Calculated properties

rutile (titania), titanium-site iron | HSE06 | shortest Fe–O separation, defect charge -2: 2.04 angstrom | magnitude of the Fe displacement from its lattice site for defect charge -2: 0.00 angstrom